Rb2CuNiCl6 (space group P-3m1), -1% biaxial strain in the (0001) plane
functional: r2SCAN meta-GGA
lattice constant a: 6.890 Å
lattice constant c: 5.922 Å
density: 3.450 g/cm³
mean distance to the nearest neighbour: 2.613 Å
shortest distance from Cl to its first shell of neighbours: 2.402 Å
longest distance from Cl to its first shell of neighbours: 2.424 Å

monoclinic Sc₆SnGeO₄ (space group C2/m)
functional: SevenNet-l3i5 (machine-learned potential)
bulk modulus: 97 GPa